First-principles data

| compound | space group | case | method | softest optical mode frequency at q = 0 (negative if unstable) [cm⁻¹] |
|---|---|---|---|---|
| ordered Sn₀.₂₅Si₀.₇₅ | #115 | using the GeSi₃ cell parameters | MACE-MPA-0 (machine-learned potential) | 62.93 |
| La2MoAl8 | P4/mmm | - | MACE-MPA-0 (machine-learned potential) | 83.76 |